ZnCuHf2O6 in R3 by LDA → total magnetic moment per atom 0.10 μB per atom
ScZr4Tl5 in #123 by PET-OMat-S (machine-learned potential) (remark: without LO-TO splitting) → top zone-centre optical mode 169 cm-1
AgC6F5 in #63 by LDA → calculated band gap 2.90 eV
Sr3As2O4Te2 in #166 by r2SCAN+D3(BJ) (remark: doubtful: it includes the strain energy of another functional's geometry) → ΔHf -1.73 eV per atom
Mn4VFeSi2N2 in #97 by PET-OMat-S (machine-learned potential) (remark: without LO-TO splitting) → top zone-centre optical mode 648 cm-1
Rb2Ag2ZrSe4 in #21, under 4 GPa by TASK → calculated band gap 2.67 eV
LiCaBN2 in #119 by LDA → VRH shear modulus G 9.71 GPa, VRH Young's modulus 27.84 GPa, second-order elastic constant C11 79.38 GPa, second-order elastic constant C12 75.89 GPa, second-order elastic constant C13 55.45 GPa
Ti4NbMo3Fe4 in #10, under 8 GPa by r2SCAN → volume per atom 14.1 Å³/atom